Calculated properties

* LaAlF6 (space group Fm-3m), under uniaxial strain of +2% in the [110] direction, other dimensions fixed: CHGNet 0.3.0 (machine-learned potential) energy relative to the unstrained cell 1.959 meV/atom, uniaxial stress, positive in tension 1.646 GPa
* platinum(II,IV) oxide (space group Pm-3n), uniaxially strained by -1% along [001]: SG4 energy relative to the unstrained cell 0.859 meV/atom, uniaxial stress, positive in tension -2.061 GPa
* CsAgS3 (space group C2/c), biaxial ε∥ = +1%, (001) plane: PET-OMat-S (machine-learned potential) energy relative to the unstrained cell 0.289 meV/atom, mean in-plane stress, positive in tension 0.152 GPa
* IrGa4Al (space group I4/mcm), biaxial ε∥ = -1.2%, (001) plane: DFT (r2SCAN) energy relative to the unstrained cell 2.546 meV/atom, mean in-plane stress, positive in tension -2.021 GPa
* Zr2NiGeSi (space group C2/m), biaxial ε∥ = -1.2%, (001) plane: SevenNet-l3i5 (machine-learned potential) energy relative to the unstrained cell 3.731 meV/atom, mean in-plane stress, positive in tension -3.050 GPa
* TiWNiAl5 (space group P2), uniaxially strained by +3% along [010]: PET-OMat-S (machine-learned potential) energy relative to the unstrained cell 9.783 meV/atom, uniaxial stress, positive in tension 6.710 GPa
* Sc3Cu4 (space group I4/mmm), +1.6% biaxial strain in the (001) plane, other dimensions held: SevenNet-0 (machine-learned potential) energy relative to the unstrained cell 5.474 meV/atom, mean in-plane stress, positive in tension 3.205 GPa
* FeIr8 (space group I4/mmm), +3% biaxial strain in the (001) plane: DFT (r2SCAN) (remark: doubtful) energy relative to the unstrained cell 41.94 meV/atom
* Ga3PAsSb (space group P3m1), uniaxially strained by +2% along [0001]: DFT (PBEsol) energy relative to the unstrained cell 3.418 meV/atom, uniaxial stress, positive in tension 2.419 GPa
* ZnSnP14 (space group Pnma), uniaxially strained by -1.5% along [010]: DFT (PBEsol) energy relative to the unstrained cell 2.165 meV/atom, uniaxial stress, positive in tension -2.436 GPa
* WRuIr2O8 (space group Cmm2), uniaxially strained by +1% along [100]: PET-MAD-S 1.6 (machine-learned potential) energy relative to the unstrained cell 1.429 meV/atom, uniaxial stress, positive in tension 4.089 GPa
* YScN2 (space group C2), +1% biaxial strain in the (010) plane: DFT (r2SCAN) energy relative to the unstrained cell 3.192 meV/atom, mean in-plane stress, positive in tension 4.096 GPa
* NaClF (space group I4/mmm), -1.6% biaxial strain in the (110) plane: PET-MAD-S 1.6 (machine-learned potential) energy relative to the unstrained cell 1.712 meV/atom, mean in-plane stress, positive in tension -1.052 GPa
* B20 cobalt monosilicide, biaxial ε∥ = -1.5%, (110) plane: N12 energy relative to the unstrained cell 6.647 meV/atom, mean in-plane stress, positive in tension -6.498 GPa
* ordered In0.25Ga0.25Al0.5P0.5Sb0.25As0.25 (space group Cm), biaxial ε∥ = -2%, (010) plane: PET-OMat-S+D3(BJ) (machine-learned potential) energy relative to the unstrained cell 6.745 meV/atom, mean in-plane stress, positive in tension -2.216 GPa
* Ca2Si3O8 (space group C2/m), +1% biaxial strain in the (001) plane, other dimensions held: PET-OMat-S (machine-learned potential) energy relative to the unstrained cell 2.074 meV/atom, mean in-plane stress, positive in tension 3.036 GPa